DFT results

We ran DFT (PBE) on InSc2YN4 [I-4m2, #119] (biaxially strained by +2.25% in the (001) plane, cell otherwise fixed) and found that its computed band gap is 0.76 eV.
When Cu5Ni3 [P2/m, #10] ((010)-plane biaxial strain: +1.5%) is calculated with DFT (PBE), the a-axis lattice constant is 4.458 Å, the unit-cell parameter b is 2.499 Å, the c-axis lattice parameter is 8.532 Å, the density is 8.761 g/cm^3, the mean nearest-neighbour distance is 2.499 Å and the shortest Ni–neighbor distance in the first coordination shell is 2.499 Å.
When Cu2HfSrSb4 [P4mm, #99] is calculated with PW91, the volume per atom is 23.7 A^3/atom.
We ran SCAN on wurtzite cadmium selenide (remark: doubtful: the differences between the cells may be largely numerical noise or rounding) and found that its lowest zone-center optical phonon frequency (negative if imaginary) is 12.37 cm-1.
When Ga2S2Te [I41md] (+1.6% biaxial strain in the (001) plane) is calculated with DFT (LDA), the computed band gap is 1.94 eV.
We ran hybrid DFT (HSE06) on Sr2TiSnO6 [I4/m] and found that its computed Eg^dir is 4.402 eV.
When ordered Ta0.5Nb0.5O2 [Pmmm, #47] (at 6 GPa) is calculated with MACE-MPA-0 (machine-learned potential), the volume per atom is 11.8 A^3/atom.
When NbSnCaLiO6 [F-43m, #216] is calculated with MACE-MPA-0 (machine-learned potential), the ΔEf is -2.36 eV per atom.